compound	space group	functional	result
CaF<sub>6</sub>Sn<sub>2</sub>	P-1	r2SCAN+rVV10	computed smallest valence-to-conduction band separation at the same k-point 3.73 eV; bandgap calculated with spin–orbit coupling (SOC) 3.65 eV
AgLa<sub>6</sub>Pt<sub>3</sub>	P2<sub>1</sub>/m	DFT-r2SCAN	nearest-neighbour La–Pt distance 2.90 angstrom; nearest-neighbour La–Ag distance 3.23 angstrom